Computed values

GFN1-xTB (tight binding) predicts that rhombohedral tungsten disulfide (-2.4% [1-100] uniaxial strain) (remark: doubtful: it relaxed to a cell whose proportions differ from the given one's by over 8%) has a calculated bandgap energy of 1.81 eV. Experimentally, unstrained WS2 (3R, R3m) has an optical gap of 2.07 eV. sX-LDA predicts that LiGeNO in Pmmn has a calculated bandgap energy of 2.93 eV. r²SCAN+rVV10 predicts that ReTa$_{5}$ in P4/mmm has a calculated bandgap energy of 0.00 eV. DFT-LDA predicts that GaBr$_{2}$I in P6$_{3}$/mmc ((11-20)-plane biaxial strain: -0.5%) (remark: doubtful: it relaxed to a cell whose proportions differ from the given one's by over 8%) has a calculated bandgap energy of 0.29 eV. GGA-PBEsol gives Hf$_{4}$N$_{3}$ in I4/mmm (using the Nb$_{4}$N$_{3}$ cell parameters) a calculated bandgap energy of 0.00 eV. optB88-vdW predicts that TlLaSeTe in R3m has a calculated bandgap energy of 1.41 eV. r²SCAN gives SnThK$_{2}$Se$_{3}$S in Pm a calculated bandgap energy of 1.59 eV. HSE predicts that Au$_{2}$Pt$_{3}$ in P-3m1 ((11-20)-plane biaxial strain: +2%) has a calculated bandgap energy of 0.00 eV. HISS gives Sr2Mg3O5 in Immm (-0.8% uniaxial strain along [001]) a calculated bandgap energy of 4.23 eV. r²SCAN+D4 gives Al$_{2}$CaB$_{2}$O$_{7}$ in R32 (at 4 GPa) a calculated bandgap energy of 5.51 eV. r²SCAN predicts that Zn$_{2}$Be$_{3}$SeTe$_{4}$ in R3m has a calculated bandgap energy of 1.68 eV. RS-DDH gives tetragonal scheelite BiVO4 in I41/a (+1% uniaxial strain along [001]) a calculated bandgap energy of 3.40 eV. GW (G0W0 from r²SCAN) gives Al$_{3}$NAs$_{2}$ in I-4m2 a calculated bandgap energy of 1.17 eV. HSE gives RuW$_{2}$Mo$_{3}$ in P4/mmm (using the Ta$_{3}$W$_{2}$Ru cell parameters) a calculated bandgap energy of 0.00 eV. HSE gives Ag$_{2}$Cu$_{2}$MgSr in P-3m1 a calculated bandgap energy of 0.00 eV. rSCAN gives Ag$_{2}$SrSe$_{2}$ in P-3m1 a calculated bandgap energy of 0.94 eV. HSE predicts that Zn$_{5}$Au in P-62m ((0001)-plane biaxial strain: -0.5%) has a calculated bandgap energy of 0.00 eV. rMS-RPBEl predicts that CuAuHf$_{2}$ in P4/mmm has a calculated bandgap energy of 0.00 eV. r²SCAN gives Ruddlesden-Popper barium orthostannate in I4/mmm (-1% [001] uniaxial strain) a calculated bandgap energy of 3.45 eV. GLLB-SC predicts that ordered Al$_{0.5}$In$_{0.5}$N in Pmn2$_{1}$ has a calculated bandgap energy of 2.18 eV. When Al0.5In0.5N (alloy, wurtzite, P63mc) is measured, the optical gap is 2.56 eV (film, sputtered on sapphire, degenerate n-type 10^20-10^21 cm-3, Burstein-Moss shifted). HSE predicts that Ti4InSiC2 in P-6m2 has a calculated bandgap energy of 0.00 eV. sX-LDA predicts that B$_{3}$P$_{2}$Sb in P3m1 ((0001)-plane biaxial strain: +0.75%) has a calculated bandgap energy of 0.58 eV. HSE predicts that PdRb$_{2}$OSe in Imm2 has a calculated bandgap energy of 2.23 eV. DFT-LDA gives magnesium metastannate in Cmcm a calculated bandgap energy of 2.04 eV. Measurements on MgSnO3 (phase not stated) find an optical gap of 3.38 eV (film, direct allowed, spray-deposited from 1:1 Mg:Sn solution, annealed at 500 C, Tauc plot). HSE predicts that NiRu$_{2}$Mo in P4/mmm has a calculated bandgap energy of 0.00 eV. DFT-LDA predicts that Zn$_{3}$CuTe$_{4}$ in P-43m ((110)-plane biaxial strain: +1%) has a calculated bandgap energy of 0.00 eV. ωB97X gives Cd$_{2}$YSbO$_{6}$ in R3 (+2.25% shear deformation between [0001] and [11-20]) a calculated bandgap energy of 8.46 eV. HSE12 gives TaZrTiSe$_{6}$ in P3m1 ((0001)-plane biaxial strain: +0.75%) a calculated bandgap energy of 0.00 eV. DD-r²SCANH gives Sc2InAlN4 in R-3m (+1.5% biaxial strain in the (0001) plane) a calculated bandgap energy of 2.58 eV. revPBE0 gives Rb$_{2}$H$_{2}$SSe in Pm a calculated bandgap energy of 4.83 eV. GGA-PBEsol gives SnRaLiNaSe$_{4}$ in I-4 (+2.4% [001] uniaxial strain) a calculated bandgap energy of 1.88 eV. HSE gives strontium hafnate in R-3 ((0001)-plane biaxial strain: +2%) a calculated bandgap energy of 5.96 eV. Experiment gives unstrained SrHfO3 (cubic perovskite, Pm-3m) a band gap of 6.1 eV.